Simulation summary

According to PBEsol, a (001) slab of orthorhombic In2IrSr [Cmcm] (4.0 Å thick) has a surface energy of 1.00 J/m².
According to r2SCAN, a (11-20) slab of trigonal HgPSb [P3m1] (3.8 Å thick) has a surface energy of 0.20 J/m².
According to HSE06, a (101) slab of tetragonal HfIn3Sc2 [P4/mmm] (12.2 Å thick) (remark: doubtful: it includes the strain energy of another functional's geometry) has a surface energy of 1.33 J/m².
According to PET-OMat-S (machine-learned potential), a (110) slab of tetragonal Cu4Ni [I4/m] (11.9 Å thick) has a surface energy of 1.84 J/m².
At the HSE06 level, a (010) slab of orthorhombic In2Sn2Sr3 [Immm] (9.8 Å thick) (remark: doubtful: it includes the strain energy of another functional's geometry) shows a surface energy of 0.73 J/m².
According to r2SCAN, the (001) surface of Y6CoCu5 [Immm] (7.2 Å film) has a surface energy of 1.17 J/m².
At the HSE06 level, a (110) slab of tetragonal Mg2SeTe [P4/mmm] (11.4 Å thick) shows a surface energy of 0.18 J/m².
At the MACE-MPA-0 (machine-learned potential) level, a (100) slab of tetragonal CoCsCuS2 [I-4m2] (3.8 Å thick) shows a surface energy of 0.32 J/m².
At the PBEsol level, the (11-20) surface of delafossite ScAgO2 [R-3m] (6.4 Å film) shows a surface energy of 1.04 J/m².
At the BEEF-vdW level, a (10-10) slab of hexagonal Cu2Ni7 [P-62m] (5.9 Å thick) (remark: doubtful: it includes the strain energy of another functional's geometry) shows a surface energy of 1.65 J/m².
According to PET-OMat-S (machine-learned potential), a (110) slab of tetragonal HfZnZr4 [P4/mmm] (6.6 Å thick) has a surface energy of 1.46 J/m².
At the PET-MAD-S 1.6 (machine-learned potential) level, the (100) surface of CaScSe2 [P4/nmm] (6.0 Å film) shows a surface energy of 0.92 J/m².
At the PET-MAD-S 1.6 (machine-learned potential) level, a (010) slab of monoclinic Al2As3Ga3Sb2 [Cm] (6.2 Å thick) shows a surface energy of 0.69 J/m².
According to r2SCAN+D3(BJ), a (010) slab of monoclinic CaCu2Mg2 [C2/m] (8.1 Å thick) has a surface energy of 1.12 J/m².
At the PET-OMAD-S (machine-learned potential) level, the (11-20) surface of CdZn2S3 [R3m] (7.8 Å film) shows a surface energy of 0.38 J/m².
At the MACE-MPA-0 (machine-learned potential) level, the (100) surface of Cr5Co [Cmmm] (4.0 Å film) shows a surface energy of 2.44 J/m².
According to BEEF-vdW, a (110) slab of tetragonal Al5CoNiRu3 [P4mm] (8.3 Å thick) (remark: doubtful: it includes the strain energy of another functional's geometry) has a surface energy of 2.20 J/m².
At the HSE06 level, a (100) slab of monoclinic Hf2Ni2Zn3 [C2/m] (8.2 Å thick) (remark: doubtful: it includes the strain energy of another functional's geometry) shows a surface energy of 2.00 J/m².
According to PBEsol, a (100) slab of tetragonal CuRhTi6 [I4/mmm] (10.6 Å thick) has a surface energy of 2.07 J/m².
According to PBEsol, a (110) slab of tetragonal GePt8 [I4/mmm] (11.7 Å thick) has a surface energy of 2.18 J/m².
According to PET-OMat-S (machine-learned potential), the (100) surface of HfMoO4 [Cmmm] (6.7 Å film) has a surface energy of 0.96 J/m².
At the MEAM (force field) level, a (101) slab of tetragonal Ag9Cu [P4/m] (6.8 Å thick) shows a surface energy of 1.00 J/m².
According to PBEsol, a (100) slab of tetragonal Al5NbNi2 [I4/mmm] (3.9 Å thick) has a surface energy of 1.97 J/m².
According to PBEsol, the (110) surface of Ag4Cu [P4/mmm] (6.1 Å film) has a surface energy of 1.20 J/m².